Simulation summary

When N on O's site next to interstitial Li in α-quartz SiO2 (space group P3221) (charge +1, spin 1/2, about C1 symmetry, nucleus: Li with 3 O at 1.94 to 1.98 Å, 1 N at 2.00 Å and 2 Si at 2.58 Å, part of the defect, 2.0 Å from the atom with the most spin) is calculated with hybrid DFT (HSE06), the ⁷Li principal hyperfine coupling constant of smallest magnitude is 1.86 MHz, the intermediate-magnitude principal value of the ⁷Li hyperfine tensor is -5.59 MHz and the largest-magnitude principal value of the ⁷Li hyperfine tensor is -6.42 MHz.
We ran hybrid DFT (HSE06) on a complex of a Be interstitial and a Li atom occupying a Ga lattice site in GaN (charge +1, spin 1/2, about Cs symmetry, nucleus: Li with 4 N at 1.91 to 1.98 Å, 1 Be at 1.93 Å and 3 Ga at 2.28 to 2.40 Å, part of the defect, 1.93 Å from the atom with the most spin) and found that its ⁷Li principal hyperfine coupling constant of smallest magnitude is 13.5 MHz, its intermediate-magnitude principal value of the ⁷Li hyperfine tensor is 13.5 MHz and its largest-magnitude principal value of the ⁷Li hyperfine tensor is 27.2 MHz.